1. Zr4NiGa (P4/mcc, No. 124), (101) surface plane, film 6.1 angstroms in thickness: GGA-PBEsol calculated band gap 0.00 eV